GdTi$_2$B$_6$ (Pmma)
functional: DFT-PBE
E$_{form}$: -0.8 eV per atom

Ge$_2$RuI$_6$ (P2/m)
functional: r²SCAN+rVV10
E$_{form}$: -0.2 eV per atom

BaSrInTaO$_6$ (I$\bar{4}$)
functional: DFT-r2SCAN
E$_{form}$: -3.0 eV per atom

CeU$_2$O$_6$ (P3m1)
functional: r²SCAN+U
E$_{form}$: -3.7 eV per atom